Calculated properties

1. silver magnesium chloride Ag2MgCl5 (C2/m): r2SCAN+rVV10 magnetization M 0.00 μB per atom